{"formula": "AlGaInO₆Sc", "sg": "Cm, #8", "xc": "WC", "remark": "doubtful: it includes the strain energy of another functional's geometry", "energy of mixing from InGa2AlO6 and InSc2AlO6 in the Cm structure [meV/atom]": -52.34}